Computed values

α-quartz SiO2 (space group P3221), Al on Si's site next to As on Si's site, charge +1, spin 1/2, about C1 symmetry, nucleus: O with 1 Si at 1.68 Å and 1 Al at 1.81 Å, with the most spin
functional: r2SCAN on HSE06 geometries
remark: HSE06, which gave the structure, may spread the hole too far
nuclear quadrupole coupling constant of ¹⁷O: -7.69 MHz
site spin magnetisation (Voronoi-cell integration): 0.529 electrons

a-Si3N4 with 4.3 NH2/nm² and 4.3 NH/nm², reaction [C5H7O2]* + MoOF4 → F* + [C5H7O2]MoOF3 at a full inhibitor layer of acetylacetone (enol) (bound by Hacac + NH2* → C5H7O2* + NH3; 3.4 per nm²), surface cell area 1.16 nm², p = 10 Pa
functional: transition-state theory on r2SCAN+rVV10
remark: not checked against measurements; its edge-sharing tetrahedra may be unusually reactive; one patch of a glass that a learned potential made; the slab has a lower form; with estimated vibrations
log10 of the first-order pre-exponential factor for reaction of the adsorbed species in s⁻¹ at 400 °C: 13.2
log10 k_fwd (k_fwd in s⁻¹, adsorbed reactant) at 400 °C: -11.0

gas-phase dissociation IrCp(PH3) → Ir(PH3) + Cp
functional: PBE0-D3(BJ)//ωB97X-D3(BJ)
remark: not checked against measurements
bond strength (BDE, 0 K): 3.27 eV

monoclinic zirconium oxide, point defect S(O), O sublattice position coordinated by 3 Zr atoms, mean separation 2.09 Å, total spin magnetization 1 μB (charge state +1), 0 μB (charge state 0)
functional: HISS
remark: it has rearranged away from the named sites; one charge is never the lowest (negative U); such values missed their lab check
full width at half maximum of the emission band at 0 K for electron capture at charge +1: 0.65 eV

wurtzite-structure AlN containing 12.5 at.% beryllium and 12.5 at.% silicon relative to total cations, σ = 0, single SQS configuration, Al36Be6Si6N48
functional: HSE06 on r2SCAN+rVV10 geometries
remark: this method missed its lab check
theoretical E_gap (counting any defect levels): 4.95 eV

Cl-loss channel forming InClBr⁻ in DEA to gaseous InCl2Br
functional: PBE0-D3(BJ)//ωB97X-D3(BJ)
remark: not checked against measurements
thermochemical threshold at 0 K: 0.36 eV

boron nitride (space group F-43m, cubic), point defect Ni(B), neutral defect with 3 unpaired electrons, concentration 1 × 10²⁰ cm⁻³
functional: HSE06 (partly with r2SCAN force constants) + T-matrix and Boltzmann transport
remark: the same calculation in r2SCAN missed its lab check; leaves out scattering by the defect's spin or reorientation; from a small supercell, whose images affect the defect strongly
lattice thermal conductivity reduction at 300 K: 57 %
increase in thermal resistivity at 300 K: 1.5 m K/kW

La5RuPb3 (space group P6_3/mcm, hexagonal), r2SCAN-relaxed structure
functional: DFT-HSE06
⟨vF⟩: 3.01 ×10⁵ m/s

single adsorbed Cu atom on Cu(100) surface-alloyed with Zn to 25% of the top layer
functional: r2SCAN+rVV10
remark: the added element's arrangement is assumed
nearest-neighbor Cu distance at the lowest-energy site: 2.38 Å
height above the topmost atom of the clean surface at the most stable adsorption site: 1.54 Å
net Bader charge at the lowest-energy adsorption site: -0.06 e
adatom local spin magnetic moment, magnitude, by Hirshfeld analysis at the energetically most favourable site: 0.00 μB

clean Ru(0001), reaction SiMe3Cl → SiC2H6* + CH3* + Cl* (SiMe3Cl = chlorotrimethylsilane), in-plane cell area 1.01 nm²
functional: rev-vdW-DF2//r2SCAN+rVV10
remark: r2SCAN+rVV10 missed its lab check on barriers
reaction barrier from the adsorbed state: 0.61 eV
apparent barrier (transition state vs. separated reactants): -0.07 eV

R3m InGaZnO4 with 11.1% of the In atoms replaced by Zr (1.4×10²¹ cm⁻³), crystal with separate Ga and Zn layers, neutral dopants in a periodic supercell, undoped r2SCAN lattice parameters, without SOC
functional: HSE06 on r2SCAN geometries
remark: this method missed its lab check
theoretical dopant-induced band-gap change ΔEg between host-derived band edges: -0.059 eV

amorphous In-Ga-Zn-O (In:Ga:Zn = 2:2:1), O atom (bonded to 3 In and 1 Zn at 2.02 to 2.35 Å), no defects, quench #6
functional: DFT-r2SCAN
remark: such values missed their lab check; a learned potential made the glass
¹⁷O quadrupole coupling C_Q (eQV_zz/h): -1.91 MHz
asymmetry ηQ of the quadrupole coupling tensor: 0.71

titanium segregated at the Cu(001)∥TiN(001) coincidence interface, one solute per 0.83 nm² of interface, lattice-matched at 13:9 surface cells with a 33.7° twist, mismatch strain of 1.5% and 1.5% taken up by TiN
functional: DFT-r2SCAN
remark: this method missed its lab check; an idealized interface, with no sites tried inside the TiN
Rice-Wang embrittlement energy per solute atom, signed negative for embrittlers and positive for cohesion enhancers, solute ending up on the Cu fracture surface: 1.29 eV
segregation-induced change in ideal work of fracture per unit area, solute ending up on the Cu fracture surface: 0.25 J/m^2

elementary step SiI* → I* + Si* on the (100) surface of CoSi terminated by both Co and Si
functional: RPBE//rev-vdW-DF2
remark: not checked against measurements
energy change of the surface reaction, each species adsorbed on its own: 0.10 eV

zinc-blende ZnTe, point defect Mg(i)
functional: r2SCAN+rVV10 with HSE06 band edges
remark: a lower state may be missing; the guest may have taken a host atom's site; such peaks were too low in GaN
PL band maximum ħω_max for radiative capture of a CBM electron in charge state +1: 1.01 eV

elemental silicon (space group Fd-3m, cubic), indium at a substitutional silicon site at the extrinsic stacking fault on the (111) plane, defect charge -1, its bulk site taken as zero
functional: r2SCAN (VASP)
remark: not checked against measurements
site energy ΔE in a cubic (ABC) stacking environment, 1.2 Å from the central plane of the planar defect: -0.031 eV
segregation energy in a hexagonally stacked layer 2.0 Å from the fault centre: -0.069 eV
segregation energy in a hexagonally stacked layer 4.3 Å from the fault centre: -0.073 eV
site energy ΔE in a cubic (ABC) stacking environment, 5.1 Å from the central plane of the planar defect: -0.033 eV
site energy ΔE in a cubic (ABC) stacking environment, 13.8 Å from the central plane of the planar defect: -0.001 eV

gas-phase reaction [BaH2]2 → 2 BaH2
functional: ωB97M-V//PBE0-D3(BJ)
remark: not checked against measurements
enthalpy of dissociation at 298 K: 228.1 kJ/mol
ΔGr at 298 K and 1 bar: 174 kJ/mol
ΔGr at 500 K and 1 bar: 137 kJ/mol
ΔGr at 700 K and 1 bar: 100 kJ/mol

isolated neutral B–Al atom pair, lowest electronic state found, relative to the separated-atom limit
functional: scalar-relativistic Hartree-Fock
remark: not checked against measurements
interaction energy ΔE_int at 0.7 Å: 77.32 eV
interaction energy ΔE_int at 0.8 Å: 51.53 eV
interaction energy ΔE_int at 0.9 Å: 35.93 eV
interaction energy ΔE_int at 1 Å: 25.55 eV
interaction energy ΔE_int at 1.1 Å: 18.07 eV
interaction energy ΔE_int at 1.2 Å: 12.50 eV

tantalum monocarbide (space group Fm-3m, cubic), under uniaxial tension along [100], all other stress components relaxed
functional: DFT-r2SCAN
true stress σ at a tensile strain of 1%: 7.16 GPa
true stress σ at a tensile strain of 2.5%: 15.9 GPa
true stress σ at a tensile strain of 5%: 26.8 GPa

gas-phase dissociation AsH2(vinyl) → AsH2 + C2H3
functional: B2GP-PLYP-D3(BJ)//ωB97X-D3(BJ)
remark: not checked against measurements
bond strength (BDE, 0 K): 3.02 eV

the gas-phase dissociative electron attachment e⁻ + MgH(NHMe) → MgH + NHMe⁻
functional: B2GP-PLYP-D3(BJ)//ωB97X-D3(BJ)
remark: not checked against measurements
thermochemical threshold at 0 K: 2.83 eV

ZnO (space group P63mc), Co on Zn's site at the I2 stacking fault on (0001), charge 0
functional: PBEsol on r2SCAN geometries
remark: not checked against measurements
segregation energy at the site closest to the fault plane (negative = bound): -0.022 eV

reaction HI* → H* + I* on Mo/N-terminated β-Mo2N(001)
functional: optB88-vdW//rev-vdW-DF2
remark: not checked against measurements
energy change of the surface reaction, each species adsorbed on its own: -2.29 eV

zircon-type hafnium orthosilicate, point defect P(Si), charge 0, spin 1/2, about C2 symmetry, nucleus: Hf with 8 O at 2.11 to 2.30 Å, 3.01 Å from the atom with the most spin, mean of 2 alike
functional: PBEsol on HSE06 geometries
remark: this charge is never the stable one; the isotropic part lacks core polarization
¹⁷⁷Hf isotropic hyperfine parameter a_iso: -2.38 MHz
¹⁷⁷Hf anisotropic hyperfine parameter b (A∥ = a + 2b): 0.58 MHz

gaseous tetrakis(dimethylamido)zirconium (Zr(NMe2)4), N atom (bonded to 2 C and Zr; one of 4 alike), isolated molecule
functional: HSE06 ΔSCF on r2SCAN+rVV10 geometries
remark: its lab check passed, but lacked some of these elements
N 1s ionization potential (IP, relative to vacuum, aligned to one experimental line): 402.87 eV
N 1s binding energy shift relative to N bonded to 3 H in gas-phase NH3: -2.65 eV

gas-phase dissociative electron attachment e⁻ + Sn(tBu)(NMe2) → Sn(tBu) + NMe2⁻
functional: ωB97M-V//ωB97X-D3(BJ)
remark: not checked against measurements
thermochemical threshold at 0 K: 2.16 eV

O vacancy near the SiO2/GaN interface, polar faces of GaN, GaN(000-1)/a-SiO2, N face, interface 2, 1.4 Å into a-SiO2, site coordinated by 2 Si
functional: TASK
remark: one site in one model; includes a wider rearrangement of the stack; not converged with the cell's size; the same calculation in HSE06 missed its lab check
effective electron correlation energy, U_eff, of the defect in charge state +1: -2.64 eV

freestanding Hf0.5Zr0.5O2 membrane with (101) faces and 5 cation layers, derived from the tetragonal P42/nmc polymorph, layered order with alternate Hf and Zr planes, 3.6 × 3.6 × 5.2 Å reference cell for indices, -1.5% biaxial lattice strain, no surface passivation
functional: one-shot HSE06 on r2SCAN+rVV10 orbitals and geometries
remark: not checked against measurements; the k-mesh can miss a band edge
ionization energy at the positive polar face: 7.98 eV
ionization energy of the negative polar surface: 8.05 eV
P+ surface electron affinity: 2.30 eV
electron affinity (EA) on the face with negative polarisation charge: 2.36 eV
theoretical E_gap (counting any surface states): 5.68 eV

amorphous InGaZnO4 of low density (5.53 g/cm³), Zn atom (bonded to 4 O; 2.48 Å from the defect) at an O vacancy (charge +2; the missing O was bonded to 1 Ga and 2 Zn; nearest metals Zn at 2.2 Å, Ga at 2.3 Å, Zn at 2.5 Å, Zn at 3.1 Å and Ga at 3.7 Å)
functional: HSE06 on r2SCAN geometries
remark: such values missed their lab check; a learned potential made the glass
zinc-67 quadrupolar coupling C_Q: -25.0 MHz

SiC (space group P63mc), 4H polytype, in shear on (11-22) along [-1-123], other stresses relaxed
functional: DFT-r2SCAN
remark: not checked against measurements
γ_eng at τ_peak: 33.2 %

gas-phase reaction Zr(MeCp)2Me(OMe) + HF → Zr(MeCp)2F(OMe) + CH4
functional: ωB97M(2)//PBE0-D3(BJ)
remark: not checked against measurements; the reactants first form a complex; the barrier from the reactants' complex may be much higher
single-step enthalpy of the transition state relative to separated reactants at 298 K: 2.1 kJ/mol

breaking of the silicon-silicon bond in Si(OH)3-SiH3 (a molecular model of silicon) by liquid water, associative reaction in pure water with 4 more waters included explicitly
functional: ωB97M-V/C-PCM//B3LYP-D4
remark: this method missed its lab check; in ωB97M-V/SMD it lies below a neighboring minimum, so is no barrier from that side
activation free energy from the separated reactants to the first transition state (Si–O bond formation) at 25 °C: 54.1 kJ/mol